Ag2PbMnCl6 [#148], neutral silver monovacancy (V_Ag), simulation box of 30 atoms; r2SCAN meta-GGA; calculated largest energy gap near the Fermi level 2.558 eV; calculated occupied-unoccupied gap 0.000 eV